r2SCAN+rVV10 run on In2CdSe4 (I-42m) finished: ΔE for loss of solid elemental Se = 0.91 eV per Se atom, first-step mass loss due to Se release = 12.0 %
r2SCAN+rVV10 run on AlSiSe (R-3m) finished: ΔE for loss of solid elemental Se = 1.71 eV per Se atom, first-step mass loss due to Se release = 58.9 %
r2SCAN+rVV10 run on CsSbSe2 (C2/c) (remark: the crystal is unstable) finished: ΔE for loss of solid elemental Se = 0.54 eV per Se atom
r2SCAN+rVV10 run on ScAgP2Se6 (P-31c) finished: ΔE for loss of solid elemental Se = 0.27 eV per Se atom, first-step mass loss due to Se release = 49.0 %
r2SCAN+rVV10 run on ullmannite-type IrBiSe, species: Se finished: ΔE for loss of solid elemental Se = 0.91 eV per Se atom, first-step mass loss due to Se release = 16.4 %
r2SCAN run on RaLuCuSe3 (Cmcm) finished: ΔE for loss of solid elemental Se = 1.24 eV per Se atom, first-step mass loss due to Se release = 5.6 %
r2SCAN run on chalcopyrite CuAlSe2 (I-42d) finished: ΔE for loss of solid elemental Se = 0.99 eV per Se atom, first-step mass loss due to Se release = 12.7 %
r2SCAN+rVV10 run on ScCsSe2 (R-3m) finished: ΔE for loss of solid elemental Se = 3.31 eV per Se atom, first-step mass loss due to Se release = 7.8 %
r2SCAN run on HfCu2K2Se4 (C2/m) finished: ΔE for loss of solid elemental Se = 0.81 eV per Se atom, first-step mass loss due to Se release = 7.5 %
r2SCAN run on TaTl3Se4 (I-43m) finished: ΔE for loss of solid elemental Se = 1.24 eV per Se atom, first-step mass loss due to Se release = 5.3 %
r2SCAN+rVV10 run on YLiSe2 (R-3m) finished: ΔE for loss of solid elemental Se = 3.06 eV per Se atom, first-step mass loss due to Se release = 6.2 %
r2SCAN+rVV10 run on PaLi3Se4 (P2/c) finished: ΔE for loss of solid elemental Se = 1.39 eV per Se atom, first-step mass loss due to Se release = 7.0 %
r2SCAN run on CuLuSrSe3 (Cmcm) finished: ΔE for loss of solid elemental Se = 0.87 eV per Se atom, first-step mass loss due to Se release = 7.0 %
r2SCAN+rVV10 run on HfSr2Se4 (Pbam) (remark: the crystal is unstable) finished: ΔE for loss of solid elemental Se = 1.62 eV per Se atom
r2SCAN+rVV10 run on NaCsSe (P4/nmm) finished: ΔE for loss of solid elemental Se = 4.02 eV per Se atom, first-step mass loss due to Se release = 33.6 %
r2SCAN+rVV10 run on InLaBa2Se5 (Cmc21) (remark: the crystal is unstable) finished: ΔE for loss of solid elemental Se = 1.28 eV per Se atom
r2SCAN+rVV10 run on sulvanite-type VCu3Se4 finished: ΔE for loss of solid elemental Se = 0.72 eV per Se atom, first-step mass loss due to Se release = 37.8 %
r2SCAN+rVV10 run on ordered TlIn0.5Ga0.5Se2 (I-42m) finished: ΔE for loss of solid elemental Se = 1.32 eV per Se atom, first-step mass loss due to Se release = 17.4 %
r2SCAN+rVV10 run on LiInSe2 (Pna21) finished: ΔE for loss of solid elemental Se = 1.32 eV per Se atom, first-step mass loss due to Se release = 42.4 %
r2SCAN+rVV10 run on K2CaY2Se5 (R3m) (remark: the crystal is unstable) finished: ΔE for loss of solid elemental Se = 4.01 eV per Se atom
r2SCAN+rVV10 run on KCuHfSe3 (P21/m) finished: ΔE for loss of solid elemental Se = 1.37 eV per Se atom, first-step mass loss due to Se release = 5.1 %
r2SCAN+rVV10 run on Al3SbSe4 (P21/m) (remark: the crystal is unstable) finished: ΔE for loss of solid elemental Se = 1.10 eV per Se atom
PBE run on CuYBaSe3 (Cmcm), species: Se, start: crystal finished: ΔE for loss of solid elemental Se = 1.03 eV per Se atom, first-step mass loss due to Se release = 7.5 %
r2SCAN+rVV10 run on InSiSe3 (R-3) finished: ΔE for loss of solid elemental Se = 0.89 eV per Se atom, first-step mass loss due to Se release = 41.6 %
r2SCAN run on ThCu2Ba2Se5 (C2/m) finished: ΔE for loss of solid elemental Se = 0.88 eV per Se atom, first-step mass loss due to Se release = 7.7 %